Q: What does r2SCAN+rVV10 give for a neutral Sc atom on In's site in adsorbate-free InN(10-10) (1.61 nm² slab cell)?
A: The net Bader charge on the Sc atom in the outermost atomic layer is 1.86 e, the Bader atomic charge of Sc in layer 2 is 1.90 e, the Bader charge of Sc in the third atomic layer is 1.91 e, the scandium Bader charge, fourth atomic layer is 1.91 e and the sixth-layer Sc Bader charge is 1.92 e.

Q: What does binary-encounter-Bethe (BEB) theory on G0W0 levels//ωB97X-D3(BJ) give for gaseous PH2(NHMe) (name: (methylamino)phosphine) (remark: not checked against measurements)?
A: The Maxwellian electron-impact ionization rate coefficient at T_e = 2 eV is 3.4e-16 m³/s, the Maxwellian electron-impact ionization rate coefficient at T_e = 3 eV is 2.5e-15 m³/s, the Maxwellian electron-impact ionization rate coefficient at T_e = 5 eV is 1.5e-14 m³/s and the Maxwellian electron-impact ionization rate coefficient at T_e = 10 eV is 7.5e-14 m³/s.

Q: What does r2SCAN with half a core hole give for an O atom (neighbours In at 2.08 Å (which has 5 O), Ga at 2.11 Å (5 O), In at 2.14 Å (5 O), Zn at 2.14 Å (4 O); 2.79 Å from the defect) at an O vacancy (charge +2; the missing O was bonded to 1 In, 1 Ga and 1 Zn; nearest metals Zn at 2.3 Å, In at 2.4 Å, Ga at 2.6 Å, In at 3.0 Å and In at 3.2 Å) in amorphous In-Ga-Zn oxide (In:Ga:Zn = 2:3:1) (1 eV broadening, energy scale calibrated to ZnO's measured peak) (remark: not checked against measurements; a learned potential made the glass; includes a lasting rearrangement of the glass)?
A: The oxygen K-edge photoabsorption cross section at peak 1 of 2 is 0.83 Mb and the O K-edge XAS intensity at the top of peak 2 of 2 (as a cross section) is 1.15 Mb.

Q: What does r²SCAN give for Ge at the coincidence interface of Ru(0001) with N-terminated TiN(111) (substituting on the most open Ru site, one solute atom per 1.01 nm², matched at 16:13 surface cells, rotated by 13.9°, TiN strained by 0.3% and 0.3%) (remark: not checked against measurements; an idealized interface, with no sites tried inside the TiN)?
A: The energy change on moving the solute from a substitutional site in bulk Ru to the segregation site is -0.15 eV.